First-principles data

Calculations on the reaction [C4H10O3Si]H* + HfCl4 → [C4H10O3Si]HfCl3* + HCl at a full inhibitor layer of butyltrihydroxysilane (bound by Si(nBu)(OH)3 + OH* → SiC4H11O3* + H2O; 4.2 per nm²), less one molecule per cell, on a-HfO₂ with an OH site density of 6.7 sites/nm² (surface cell area 1.19 nm²) with ωB97M-V//r2SCAN+rVV10 (remark: not checked against measurements; one patch of a glass that a learned potential made; the reference layer relaxed to a lower form) yield a reaction energy (from the separated reactants to the separated products) of -0.21 eV.
With rev-vdW-DF2//r2SCAN+rVV10, we obtain for the reaction Ru(tmm)(CO)3 → Ru(tmm)(CO)2* + CO* (Ru(tmm)(CO)3 = tricarbonyl(trimethylenemethane)ruthenium) at a full inhibitor layer of phenylphosphonic acid (bound by PhPO3H2 → PC6H6O3* + ½ H2; 1.9 per nm²) on bare Ru(0001) (1.57 nm² cell) (remark: not checked against measurements; the inhibitors move aside, over an unknown barrier) a reaction energy (from the separated reactants to the adsorbed products) of -0.58 eV.
Calculations on the reaction Ru(tmm)(CO)3 → Ru(tmm)(CO)2* + CO* (Ru(tmm)(CO)3 = tricarbonyl(trimethylenemethane)ruthenium) at a full inhibitor layer of imidazole (bound by imidazole → C3H3N2* + ½ H2; 3.9 per nm²) on bare TiN(100) surface (surface cell area 1.78 nm²) with optB88-vdW//r2SCAN+rVV10 (remark: not checked against measurements; other bonds change too; the inhibitors move aside, over an unknown barrier) yield a reaction energy (from the separated reactants to the adsorbed products) of 0.77 eV.
With optB88-vdW//r2SCAN+rVV10, we obtain for the reaction O-H* + Hf(NEtMe)4 → O-Hf(NEtMe)3* + HNEtMe (Hf(NEtMe)4 = tetrakis(ethylmethylamido)hafnium) on α-cristobalite SiO₂(101) surface with a single-silanol density of 4.9 nm⁻² (surface cell area 1.63 nm²) (remark: not checked against measurements) a reaction energy (from the separated reactants to the adsorbed products) of -2.76 eV, a reaction energy (from the separated reactants to the separated products) of -1.88 eV and a desorption energy of the gaseous product of 0.88 eV.
With r2SCAN+rVV10, we obtain for the reaction Ru(tmm)(CO)3 → RuC7H6O3* (in which the surface's O-H bond parts; Ru(tmm)(CO)3 = tricarbonyl(trimethylenemethane)ruthenium) at a full inhibitor layer of aniline (bound by aniline + OH* → C6H6N* + H2O; 3.3 per nm²) on hydroxylated hexagonal La2O3(0001), with 10.0 OH per nm² (1.20 nm² cell) (remark: not checked against measurements; includes a rearrangement of the surface; other bonds change too; the inhibitors move aside, over an unknown barrier; the slab has a lower form; the surface has many forms, and lower ones may exist) a reaction energy (from the separated reactants to the adsorbed products) of -0.56 eV.
With optB88-vdW//r2SCAN+rVV10, we obtain for the reaction Mo(PhEt)* + H2 → MoH(PhEt·H)* on hydroxylated monoclinic ZrO2(-111), with 4.5 bridging OH per nm², carrying the product of Mo(PhEt)2 → Mo(PhEt)* + PhEt (surface cell area 1.33 nm²) (remark: not checked against measurements; the path runs on past a lower product; the precursor's own reaction is doubtful) a reaction energy (from the separated reactants to the adsorbed products) of -0.33 eV.
With optB88-vdW//r2SCAN+rVV10, we obtain for the reaction [C4H9S]* + HfCl4 → Cl* + [C4H9S]HfCl3 at a full inhibitor layer of butanethiol (bound by BuSH + NH2* → C4H9S* + NH3; 3.4 per nm²), less one molecule per cell, on NH₂/H-terminated Si(100)-(2×1) (one of each per dimer, all NH₂ on the same side of the dimer row) (surface cell area 1.18 nm²) (remark: not checked against measurements) a reaction energy (from the separated reactants to the adsorbed products) of -0.84 eV.
With optB88-vdW//r2SCAN+rVV10, we obtain for the reaction CoCp(CO)2 → Co(C5H5)(CO)* + CO* (CoCp(CO)2 = dicarbonyl(cyclopentadienyl)cobalt) at a full inhibitor layer of acetylacetone (enol) (bound by Hacac → C5H7O2* + ½ H2; 2.7 per nm²) on Co(0001) (clean surface) (surface cell area 1.47 nm²) (remark: not checked against measurements; the inhibitors move aside, over an unknown barrier) a reaction energy (from the separated reactants to the adsorbed products) of -1.49 eV.
With r2SCAN+rVV10, we obtain for the reaction Ru(Et-chd)* + H2 → Ru(H2)* + Et-chd (with the co-reactant's H-H bond parted) on amorphous Ta2O5 with 4.7 OH per nm², carrying the product of Ru(PhEt)(Et-chd) → RuC8H12* + C8H10* (and then C8H10 leaves to the gas) (1.27 nm² cell) (remark: not checked against measurements; one patch of a glass that a learned potential made; the precursor's own reaction is doubtful; the slab has a lower form) a reaction energy (from the separated reactants to the separated products) of 0.97 eV.
Calculations on the reaction Ru(EtCp)2 → Ru(EtCp)* + EtCp* (Ru(EtCp)2 = bis(ethylcyclopentadienyl)ruthenium) at a full inhibitor layer of (dimethylamino)trimethylsilane (bound by SiMe3(NMe2) → SiC5H14N* + ½ H2; 1.9 per nm²), less one molecule per cell, on Ir(111) (clean surface) (surface cell area 1.59 nm²) with rev-vdW-DF2//r2SCAN+rVV10 (remark: not checked against measurements) yield a reaction energy (from the separated reactants to the adsorbed products) of -1.50 eV.
With optB88-vdW//r2SCAN+rVV10, we obtain for the reaction C8H18O3P* + H2O → OctPO3H2 + OH* at a full inhibitor layer of octylphosphonic acid (bound by OctPO3H2 → PC8H18O3* + ½ H2; 5.4 per nm²) on Cu(111) (clean surface) (surface cell area 1.48 nm²) (remark: r2SCAN+rVV10 missed its lab check on layers' densities and losses; other bonds change too) a reaction energy (from the separated reactants to the adsorbed products) of 0.52 eV, a reaction energy (from the separated reactants to the separated products) of 1.91 eV and a desorption energy of the gaseous product of 1.39 eV.
Calculations on the reaction O-H* + Ru(tmm)(CO)3 → O-Ru(CO)3(tmm·H)* (Ru(tmm)(CO)3 = tricarbonyl(trimethylenemethane)ruthenium) on GaN(0001), with OH on three in four of the top Ga atoms and H2O on the rest (1.05 nm² cell) with ωB97M-V//r2SCAN+rVV10 (remark: not checked against measurements; includes a surface proton's move; other bonds change too; the polar slab has an unscreened field; the slab has a lower form) yield a reaction energy (from the separated reactants to the adsorbed products, with the surface annealed) of -0.12 eV.